Crystal, Case, Functional, Remark, Upward displacement of the H₂O after 98.76 fs [angstrom], Upward displacement of the H₂O after 121.21 fs [angstrom]
"SiO₂(101) (α-cristobalite) with 4.9 single silanols/nm², post-modified with 1.2 HCl/nm²", "recoil ejection of H2O from the surface, H₂O with 1 O-Si bond to the surface given 7.274 eV of translational energy straight out along the normal, its O starting 1.40 Å under the highest atom, single run in a 1.63 nm² cell at 0 K", r2SCAN molecular dynamics, "may be off, as the trajectory didn't conserve energy well", 3.52, 4.01